Simulation summary

According to r2SCAN, an In atom (bonded to 6 O; 3.99 Å from the defect) at an O vacancy holding two H (charge 0; as two H on metals; the missing O was bonded to 1 In and 2 Ga; nearest metals Ga at 1.6 Å, In at 2.2 Å, Ga at 2.5 Å, Zn at 2.9 Å and Ga at 3.6 Å) in low-density amorphous InGaZnO$_{4}$ (5.53 g/cm³) (remark: such values missed their lab check, which had only other elements; a learned potential made the glass) has a nuclear quadrupole interaction constant C_Q(¹¹⁵In) of 215 MHz and a η$_{Q}$ of 0.34.